formula  symmetry  method  bulk modulus B [GPa]
ordered In0.2Ga0.4Al0.4Sb  Imm2, orthorhombic  PET-OMAD-S+D3(BJ) (machine-learned potential)  52